Computed values

compound, space group, case, functional, calculated band-gap energy [eV]
Sc₃As₂S(101̄0) surface, "P3̄m1, trigonal", 13.1 Å thick film, DFT-HSE06, 0.00
CaPd₂Zn₂, "I4/mmm, tetragonal", -, DFT-HSE06, 0.00